First-principles data

YAgSe2 in P-421m, no. 113 | SevenNet-0+D3(BJ) (machine-learned potential) | E_form: -1.25 eV per atom
ZrPd2Cu in I4/mmm, no. 139 | BEEF-vdW (remark: doubtful: it includes the strain energy of another functional's geometry) | E_form: -0.57 eV per atom
Ni2Al in Pnma, no. 62 | PET-OMat-S (machine-learned potential) | E_form: -0.52 eV per atom
MoNiAu2 in P4mm | r2SCAN+rVV10 | E_form: 0.08 eV per atom
Ni6Ag2CoCu3Sn4 in Cm, no. 8 | PET-OMat-S (machine-learned potential) | E_form: 0.00 eV per atom
Y2ScHf3Ir6 in Immm, no. 71 | r2SCAN meta-GGA | E_form: -0.93 eV per atom
Lu8O8H3F5 in R3m, no. 160 | HSE06 hybrid DFT | E_form: -3.35 eV per atom
Pt2PdNi6 in P42/mnm, no. 136 | PET-OMat-S (machine-learned potential) | E_form: -0.05 eV per atom
LaYPt4Ni6 in Immm, no. 71 | HSE06 hybrid DFT (remark: doubtful: the run may have ended in a false, metastable or unconverged electronic or spin state) | E_form: -0.68 eV per atom
YLuCu2C2 in Fmmm, no. 69 | r2SCAN+SOC | E_form: -0.32 eV per atom
Fe5Co2Pt2Ni in P4mm, no. 99 | HSE06 hybrid DFT (remark: doubtful: it includes the strain energy of another functional's geometry) | E_form: -0.40 eV per atom
Zn2GaPN4 in I-4, no. 82 | DFT-LDA (remark: doubtful: it includes the strain energy of another functional's geometry) | E_form: -0.78 eV per atom